1. SnPbSe₂ (R3̄m): PBEsol bulk modulus 55 GPa
2. bct Sn (I4/mmm): PBE density of states within about 0.2 eV of the Fermi level 0.549 states/eV per atom, mean Fermi velocity 14.85 10⁵ m/s
3. GaYN₂ (P3m1): GW (G₀W₀@PBE) calculated band gap 1.64 eV
4. 4H-ZnS (P63mc), started as P63mc: HSE03 calculated smallest direct gap 3.285 eV [measured: band gap 3.85 eV (4H)]